Computed values

Crystal, Symmetry, Functional, net spin moment [μB per atom]
Ba2IrSbO6, Fm-3m, HSE06 hybrid DFT, 0.00
strontium beryllium oxide SrBe4O5, C2, r2SCAN meta-GGA, 0.00
KRu11O44(IO3), P1, optB86b-vdW, 0.00
silver copper aluminum oxide AgCuAl2O4, C2/c, r2SCAN+rVV10, 0.00